Computed values

4H-SiC, rhenium dopant on a carbon site, 4H phase, quasicubic C site, +1 charge state, spin moment 2 μB, Re displaced from the lattice site, without scattering by free carriers, defect density 1e20 cm⁻³, direction-averaged by PBEsol (partly with r2SCAN force constants) + T-matrix and Boltzmann transport (remark: the same calculation in r2SCAN missed its lab check on dopants that give free carriers; leaves out scattering by the defect's spin or reorientation; from a small supercell, whose images affect the defect strongly) => lattice thermal conductivity κL at 300 K in the mass-only approximation for defect scattering 126 W/mK
GaInZnO4 [R3m, #160], erbium dopant on a zinc site, ordered approximant, net defect charge +1 e, 1×10²⁶ defects/m³, e-ph scattering omitted by PBEsol (partly with r2SCAN force constants) + T-matrix and Boltzmann transport (remark: the same calculation in r2SCAN missed its lab check on dopants that give free carriers; the defect's scattering is probably a little low; the real, disordered material conducts heat much less well) => κph(300 K) along c 13.0 W/mK
β-Ga2O3 [C2/m], Se on O's site, threefold (two octahedral Ga neighbors) O site, charge +2, Se relaxed off the site, no free-carrier scattering, 1e20 defects/cm³, averaged over directions by r2SCAN + T-matrix and Boltzmann transport (remark: this method missed its lab check on dopants that give free carriers; the defect's scattering is probably a little low) => 300 K lattice thermal conductivity with phonon MFPs boundary-limited to 20 nm 4.84 W/mK, 300 K lattice thermal conductivity with phonon MFPs boundary-limited to 100 nm 7.21 W/mK, 300 K lattice thermal conductivity with phonon MFPs boundary-limited to 1000 nm 10.6 W/mK